DFT results

Crystal  Symmetry  System  Method  Remark  Result
As2 La1 Li3  #164  -  r²SCAN+rVV10  -  volume 19.1 Å³ per atom
Hf2Rh3Cd  P4/mmm  -  r²SCAN  -  net magnetic moment 0.00 μB per atom
C1 Ga2 Mo2  #194  -  GGA-PBEsol  -  density 8.03 g/cm³; states at Fermi level 0.36 per eV per atom
O4 S1 Sn1(100) surface  #62  -  r²SCAN+rVV10  about 1.7 eV less on a face of like energy; the crystal distorts in a learned potential  semilocal electron affinity 3.79 eV; semilocal ionisation energy 8.25 eV
Al2 C1 N1 O1 Sc1  #186  -  r²SCAN  -  formation energy -1.82 eV per atom
F3 Tl1 Zn1  #221  -  HSE  -  calculated band gap 5.09 eV
Co1 Gd1 Si1  #62  -  r²SCAN  -  net magnetic moment 0.00 μB per atom
Ag1 Al1 Cd2 Te4  #121  -  r²SCAN+rVV10  -  mean surface energy of the equilibrium shape 0.42 J/m²; share of the equilibrium shape on its main form of face 44 %; flatness of the equilibrium shape 1; elongation of the equilibrium shape 1; sphericity of the equilibrium shape 0.94; formation energy of a 5 nm particle -0.348 eV per atom
Au1 Ba1 Pt1  #187  -  r²SCAN  -  net magnetic moment 0.00 μB per atom
orthorhombic BaZn2As2  -  H_i  r²SCAN, against HSE06's band edges  -  defect's donor level, below the conduction-band bottom 0.55 eV; defect's deepest level, from the nearer band edge 0.22 eV; defect's acceptor level, above the valence-band top 0.22 eV; formation energy of interstitial H⁺ at the valence-band top 1.46 eV
NiPtGe2  P21/m  (011) surface  RPA, on RPBE's structures  -  adsorption energy of H in the RPA -0.30 eV; adsorption energy of CO in the RPA -0.56 eV; adsorption energy of H less that of CO in the RPA 0.26 eV
Cr7 Cs24 O28 Te1  #1  -  HSE  the magnetic order is undecided  net magnetic moment 0.03 μB per atom
Cu2 Hg1 Sn1 Te4(110) surface  #82  -  r²SCAN+rVV10  -  surface energy 0.47 J/m²
SnB4O7  Pmn21  -  a fit to the RPA's screening (on r²SCAN's bands)  -  inverse range of the screening 1.48 Å⁻¹
Bi1 La3 O2  #12  -  r²SCAN+rVV10  -  net magnetic moment 0.16 μB per atom
Ga4 Sb2 Sn1 Te1  #82  -  r²SCAN  -  formation energy -0.20 eV per atom